When tetragonal (P42/nmc) HfO2 with Lu on 12.5% of the cation sites and compensating vacancies on 3.12% of the O sites (stress-free, one quasi-random Hf28Lu4O62 cell) is calculated with DFT (r2SCAN) (remark: not checked against measurements; the tetragonal cell is distorted, and is tetragonal only on average), the average high-frequency dielectric constant ε∞ is 4.61.
When the tetragonal (P42/nmc) phase of ZrO₂ doped with Gd on 6.25% of cation sites, with 1.56% of the O sites vacant for charge compensation (+2% biaxial strain relative to the polar phase's (111) plane, lowest-energy orientation for this phase, one Zr₃₀Gd₂O₆₃ SQS cell) is calculated with r2SCAN+rVV10 (remark: not checked against measurements; the tetragonal cell is distorted, and is tetragonal only on average), the average high-frequency dielectric constant ε∞ is 4.99.